Simulation summary

HSE predicts that HfNa2Br2I4 (C2/m) has a calculated band-gap energy of 3.23 eV. AK13 predicts that KGaGeSe2S2 (C2) has a calculated band-gap energy of 3.22 eV. HSE predicts that Al2In4PAs5 (P3m1) has a calculated band-gap energy of 1.05 eV. HSE gives Sn2Co (Fm-3m) (biaxial ε∥ = +1%, (001) plane) a calculated band-gap energy of 0.00 eV. DFT-LDA predicts that Bi2Be2LiNa (P-3m1) has a calculated band-gap energy of 0.28 eV. optB88-vdW predicts that NbZrN2 (P4/mmm) has a calculated band-gap energy of 0.00 eV. HSE predicts that HfZrPd3Ag (Imm2) has a calculated band-gap energy of 0.00 eV. HSE12s gives W2MoS6 (Cm) a calculated band-gap energy of 1.42 eV. When unstrained Cu3AsSe4 (I-42m) is measured, the band gap is 0.88 eV (298 K). HSE predicts that famatinite-type Cu3AsSe4 (+1.5% shear, axes [110] and [001]) (remark: doubtful) has a calculated band-gap energy of 0.38 eV. GGA-PBEsol predicts that Pt8MoCr (P4/m) has a calculated band-gap energy of 0.00 eV. HISS predicts that CdZn2BeS4 (P-42m) (in the unit cell of BeZn2CdSe4) has a calculated band-gap energy of 3.19 eV. HSE06+D3(BJ) gives TiAs2O6Cl2 (P-3) a calculated band-gap energy of 4.97 eV. vdW-DF-cx gives Mo3S4Se2 (Cm) a calculated band-gap energy of 0.00 eV. HISS predicts that MgCd3Te4 (Pmm2) has a calculated band-gap energy of 2.28 eV. AM05 gives Ag2RhCoTe8 (C2/m) a calculated band-gap energy of 0.00 eV. GGA-PBEsol predicts that C2NbMo3 (P-3m1) has a calculated band-gap energy of 0.00 eV. r²SCAN gives tilasite (MgCaAsO4F) (at p = 8 GPa) a calculated band-gap energy of 5.48 eV. r²SCAN predicts that SnGaSb (P-3m1) (+3% axial strain along [1-100] at fixed cross-section) has a calculated band-gap energy of 0.00 eV. HISS gives Ni2Pt2Mn (C2/m) a calculated band-gap energy of 0.00 eV. DSH gives L-Mg2NF a calculated band-gap energy of 4.68 eV. BLYP+SOC predicts that Rh3V2Mg (P4/mmm) (in the unit cell of MgTi2Rh3) has a calculated band-gap energy of 0.00 eV. HSE predicts that NbZr2 (I4/mmm) (in the unit cell of Ta2Nb) has a calculated band-gap energy of 0.00 eV. MVS gives SrKSb (P4/nmm) a calculated band-gap energy of 2.16 eV. r²SCAN predicts that AgAlCl3Br (P1) has a calculated band-gap energy of 4.02 eV. DFT-LDA gives Al3InAsSb3 (R3m) a calculated band-gap energy of 0.45 eV. HSE predicts that V2NbTa4 (Cmmm) has a calculated band-gap energy of 0.00 eV. sX-LDA gives B3PAsSb (Imm2) a calculated band-gap energy of 0.88 eV. r2SCAN+D3(BJ)-ATM predicts that W3Ta (P2/m) has a calculated band-gap energy of 0.00 eV. DSH gives HfHgO3 (R-3c) a calculated band-gap energy of 3.52 eV. B3LYP gives Ca2FeH6 (Fm-3m) a calculated band-gap energy of 4.21 eV. HSE gives HfCu2As2 (P-3m1) a calculated band-gap energy of 0.00 eV. r2SCAN+D4 gives TlSrCsCl6 (P312) a calculated band-gap energy of 3.06 eV.